{"formula": "amorphous HfO2 with 6.7 OH per nm²", "case": "SiH3Cl adsorbed, 1.19 nm² cell", "xc": "transition-state theory on optB88-vdW//r2SCAN+rVV10", "remark": "not checked against measurements; one patch of a glass that a learned potential made", "Arrhenius activation energy for molecular desorption (250 °C) [eV]": 0.48, "log10 of the molecular desorption rate constant in s⁻¹ at 150 °C": 11.4, "log10 of the molecular desorption rate constant in s⁻¹ at 250 °C": 12.5}
{"formula": "TiN(111) surface with a full O monolayer at bulk-continuation N sites, one in three O present as O-H", "case": "reaction O-H* + Hf(MeCp)2Me(OMe) → O-Hf(MeCp)2Me* + MeOH (Hf(MeCp)2Me(OMe) = methoxo(methyl)bis(methylcyclopentadienyl)hafnium), supercell area of 1.62 nm²", "xc": "rev-vdW-DF2//r2SCAN+rVV10", "remark": "r2SCAN+rVV10 missed its lab check on barriers; the saddle may be that of another motion", "activation barrier relative to the adsorbed state [eV]": 1.95, "TS energy relative to separated reactants [eV]": 0.83}
{"formula": "bare W(110) surface", "case": "reaction CH3S* + H2O → MeSH + OH* at a full inhibitor layer of methanethiol (bound by MeSH → CH3S* + ½ H2; 8.1 per nm²), supercell area of 1.48 nm²", "xc": "r2SCAN+rVV10", "remark": "other bonds change too", "Bader atomic charge of the S atom taking part in the reaction, at the transition state [e]": -0.48, "Bader atomic charge of the O atom taking part in the reaction, at the transition state [e]": -1.21, "Bader atomic charge of the H atom taking part in the reaction, at the transition state [e]": 0.36}
{"formula": "amorphous SiO2 with 4.1 OH per nm²", "case": "reaction O-H* + HfCp(NMe2)3 → O-Hf(C5H5)(NMe2)2* + HNMe2 (HfCp(NMe2)3 = (cyclopentadienyl)tris(dimethylamido)hafnium) at a full inhibitor layer of (dimethylamino)dimethyl(octyl)silane (bound by SiMe2(nOct)(NMe2) + H* → SiC10H23* + C2H7N; 2.8 per nm²), less one molecule per cell,, 1.45 nm² cell, gas at 10 Pa", "xc": "transition-state theory on optB88-vdW//r2SCAN+rVV10", "remark": "not checked against measurements; an unconfirmed saddle; one patch of a glass that a learned potential made; the reference layer relaxed to a lower form; the separated products may be too high; the slab has a lower form; with estimated vibrations", "log10(net TOF / s⁻¹) at 150 °C, without competing reactions": -5.8, "log10(net TOF / s⁻¹) at 250 °C, without competing reactions": -5.8, "log10(net TOF / s⁻¹) at 350 °C, without competing reactions": -5.8}
{"formula": "bare Ru(0001) surface", "case": "reaction Ru(EtCp)2 → C14H17Ru* + H* (by C-H scission; Ru(EtCp)2 = bis(ethylcyclopentadienyl)ruthenium) at a full inhibitor layer of pinacolborane (bound by HBpin → BC6H12O2* + ½ H2; 2.5 per nm²), surface cell area 1.57 nm², p = 10 Pa", "xc": "transition-state theory on rev-vdW-DF2//r2SCAN+rVV10", "remark": "not checked against measurements; assumes that the H is carried off; with estimated vibrations", "log10(net TOF / s⁻¹) at 150 °C, without competing reactions": -16.1, "log10(net TOF / s⁻¹) at 250 °C, without competing reactions": -13.3, "log10(net TOF / s⁻¹) at 350 °C, without competing reactions": -11.4}
{"formula": "bare Cu(111) surface", "case": "reaction [C4H9S]* + Hf(MeCp)2Me2 → Me* + [C4H9S]Hf(MeCp)2Me (Hf(MeCp)2Me2 = dimethylbis(methylcyclopentadienyl)hafnium) at a full inhibitor layer of butanethiol (bound by BuSH → C4H9S* + ½ H2; 6.1 per nm²), less one molecule per cell,, surface cell area 1.48 nm², p = 10 Pa", "xc": "transition-state theory on rev-vdW-DF2//r2SCAN+rVV10", "remark": "not checked against measurements; an inhibitor lifts off the surface, over an unknown barrier; from a constrained structure, not a true saddle; with estimated vibrations", "decadic logarithm of the rate coefficient in s⁻¹ for reaction out of the adsorbed state at 250 °C": -26.5}